First-principles data

CrAsP3 (space group C2/c) by PBE -> lattice parameter along the a axis 5.303 Å, b 10.92 Å, c 11.07 Å, lattice angle β of the conventional cell 96.70 degrees